Calculated properties

* cubic Co1 Mo1 Si1 (space group F-43m): DFT (r2SCAN) density 7.240 g/cm³, mean distance to the nearest neighbour 2.389 Å, lattice constant a 5.516 Å, shortest distance from Mo to another atom 2.389 Å
* tetragonal Au1 Mg1 Pt1 Ta1 (space group P4/mmm): DFT (r2SCAN) density 14.89 g/cm³, mean distance to the nearest neighbour 2.792 Å